DFT results

Calculations on the elementary step OBO* + * → BO* + O* on Ru(10-15) with harmonic transition-state theory on optB88-vdW//rev-vdW-DF2 (remark: the same calculation in rev-vdW-DF2 missed its lab check on barriers) yield a lg(k$_{fwd}$/s⁻¹) at 200 °C of 1.2, a lg(k$_{fwd}$/s⁻¹) at 300 °C of 3.3, a lg(k$_{fwd}$/s⁻¹) at 400 °C of 4.7 and a log10 k$_b$ (s⁻¹ per site, unit coverages) at 300 °C of 1.6.

Calculations on the step NH$_3$* + O* → NH$_2$* + OH* on Al$_3$Ti(110) with Al termination with harmonic transition-state theory on RPBE//rev-vdW-DF2 (remark: the barrier may be too low, as DFT didn't follow the whole path) yield a 200 °C forward rate constant per site at unit coverages, log10(k/s⁻¹) of 2.1, a 300 °C forward rate constant per site at unit coverages, log10(k/s⁻¹) of 3.7, a 400 °C forward rate constant per site at unit coverages, log10(k/s⁻¹) of 4.8 and a log10 k$_b$ (s⁻¹ per site, unit coverages) at 300 °C of 6.9.

With harmonic transition-state theory on RPBE//rev-vdW-DF2, we obtain for the reaction CH3NCH* + O* → CH3NC* + OH* on Mo(111) a 200 °C forward rate constant per site at unit coverages, log10(k/s⁻¹) of 7.6, a 300 °C forward rate constant per site at unit coverages, log10(k/s⁻¹) of 8.5, a 400 °C forward rate constant per site at unit coverages, log10(k/s⁻¹) of 9.1 and a log10 k$_b$ (s⁻¹ per site, unit coverages) at 300 °C of 8.2.

Calculations on the reaction RhCl3* + Zn* → RhCl2* + ZnCl* on Rh(111) with harmonic transition-state theory on RPBE//rev-vdW-DF2 yield a 200 °C forward rate constant per site at unit coverages, log10(k/s⁻¹) of 11.3, a 300 °C forward rate constant per site at unit coverages, log10(k/s⁻¹) of 11.5, a 400 °C forward rate constant per site at unit coverages, log10(k/s⁻¹) of 11.7 and a log10 k$_b$ (s⁻¹ per site, unit coverages) at 300 °C of 6.4.